Calculated properties

We ran r2SCAN+rVV10 on Tl<sub>2</sub>HgS (space group R3m, no. 160) and found that its L* is 73, its a* value is -2, its CIELAB yellow-blue coordinate b* is -2 and its chroma in the CIE L*a*b* colour space is 3.